At the DFT-LDA level, Sc3In3BN7 in R3m, no. 160 (remark: doubtful: it includes the strain energy of another functional's geometry) shows a ΔHf of -0.8 eV atom⁻¹.
According to r2SCAN+SOC, Sc2GaN3 in P3m1 has a ΔHf of -1.4 eV atom⁻¹.